## B2 FeCo (Pm-3m, No. 221)
DFT-r2SCAN results
remark: doubtful
average v_F: 6.189 10⁵ m/s

## CuAl (R-3m, No. 166), (10-10) biaxial strain, ε = +0.5%
DFT-PBE results
remark: doubtful
average v_F: 7.682 10⁵ m/s

## Al3Au (Fm-3m, No. 225), cell parameters taken from AuGa3
DFT-PBEsol results
average v_F: 10.53 10⁵ m/s

## PbSnBi2 (P3m1), +0.75% biaxial strain in the (0001) plane
DFT-PBE results
remark: doubtful
average v_F: 5.604 10⁵ m/s

## hexagonal close-packed zirconium, (10-10) biaxial strain, ε = +1.5%
PW91+SOC results
remark: doubtful
average v_F: 2.846 10⁵ m/s

## Ru2GeSi (P4/mmm, No. 123), (110) in-plane biaxial strain of +2%, no out-of-plane cell relaxation
DFT-PBE results
remark: doubtful
average v_F: 7.591 10⁵ m/s

## SiSn (P-3m1, No. 164)
DFT-PBEsol results
average v_F: 4.811 10⁵ m/s

## bismuth (Bi) (P4/nmm, No. 129)
PW91 results
average v_F: 11.18 10⁵ m/s

## InGaS2 (P4/mmm)
RPBE results
remark: doubtful
average v_F: 7.347 10⁵ m/s

## Sn (R-3m)
DFT-r2SCAN results
remark: doubtful
average v_F: 14.49 10⁵ m/s

## TiHfC2 (Cmmm, No. 65)
DFT-PBE results
remark: doubtful
average v_F: 5.993 10⁵ m/s

## fcc actinium
rSCAN results
remark: doubtful
average v_F: 3.618 10⁵ m/s

## lithium monoarsenide (LiAs) (P4/mmm, No. 123)
revPBE results
remark: doubtful
average v_F: 12.35 10⁵ m/s

## CrB-type CaSi (Cmcm)
DFT (LDA) results
remark: doubtful
average v_F: 3.395 10⁵ m/s

## PbCa3 (Pm-3m, No. 221), uniaxially strained by +0.8% along [001]
DFT-PBEsol results
average v_F: 2.469 10⁵ m/s
strain energy per atom: 0.273 meV per atom
uniaxial stress (tension positive): 0.361 GPa

## CuZr (Pm-3m), -1% biaxial strain in the (111) plane
DFT-PBE results
average v_F: 3.002 10⁵ m/s

## AgBePt2 (Fm-3m, No. 225)
optB88-vdW results
average v_F: 10.27 10⁵ m/s

## LuIn3 (Pm-3m), -2.4% biaxial strain in the (001) plane
DFT (LDA) results
remark: doubtful
average v_F: 7.028 10⁵ m/s

## InAg (Pm-3m, No. 221)
PBEsol+D3(BJ) results
remark: doubtful
average v_F: 11.76 10⁵ m/s

## Co2OS (P-6m2, No. 187), P = 2.5 GPa
DFT-PBEsol results
average v_F: 1.921 10⁵ m/s

## Cu3Au-type MnPt3, cell parameters taken from Pt3Zn
MS2 results
remark: doubtful
average v_F: 4.378 10⁵ m/s

## simple cubic arsenic
DFT-PBE results
average v_F: 16.46 10⁵ m/s
G_H: 37.28 GPa
Hill Young's modulus E_H: 96.73 GPa
second-order elastic constant C11: 190.4 GPa
second-order elastic constant C12: 24.13 GPa
second-order elastic constant C44: 20.31 GPa
lab value: As (R-3m): Young's modulus 75.8 GPa

## VTiSi2 (Cmmm), on the lattice of HfTiSi2
WC results
remark: doubtful
average v_F: 2.647 10⁵ m/s

## B1 germanium carbide
DFT-PBE results
average v_F: 6.913 10⁵ m/s
energy difference ΔE with respect to the Cm phase: 492.0 meV per atom